DFT-PBEsol predicts that a (110) film of HfRu (about 11 Å thick, with Be for the outermost Hf) has a work function of 4.50 eV.

In the lab, Ti2O3 (R-3c) shows a work function of 3.9 eV (single crystal, (10-12) face, UHV cleaved). DFT-PBEsol predicts that Th2S3-type Ti2O3(001) surface (d_slab = 8.2 Å) has a work function of 3.84 eV.

As measured, Cr (α, bcc, Im-3m) has a work function of 4.5 eV. DFT (LDA) predicts that Cr(001) surface [Im-3m, cubic] (d_slab = 7.0 Å) (remark: doubtful) has a work function of 3.98 eV.

Experimentally, the (11-20) surface of Re (P63/mmc) has a work function of 5.08 eV (single crystal, (11-20) face, clean surface, field emission). DFT-r2SCAN predicts that hexagonal close-packed Re(11-20) surface (d_slab = 11.0 Å) has a work function of 4.52 eV.